Calculated properties

## MgMn$_5$S$_8$ in I$\bar{4}$m2
DFT (r2SCAN) results
ω$_p$: 1.59 eV
rms band velocity at the Fermi level: 2.43 ×10⁵ m/s
interconnect figure of merit ρλ: 51.2 ×10⁻¹⁶ Ω m²
ħω_p,min: 1.46 eV
ω$_p$,max: 1.65 eV
product of resistivity and electron mean free path along the most favourable axis: 47.5 ×10⁻¹⁶ Ω m²

## YHgIn2 in P4/mmm
DFT (r2SCAN) results
ω$_p$: 5.67 eV
rms band velocity at the Fermi level: 9.52 ×10⁵ m/s
interconnect figure of merit ρλ: 15.2 ×10⁻¹⁶ Ω m²
ħω_p,min: 5.64 eV
ω$_p$,max: 5.74 eV
product of resistivity and electron mean free path along the most favourable axis: 14.4 ×10⁻¹⁶ Ω m²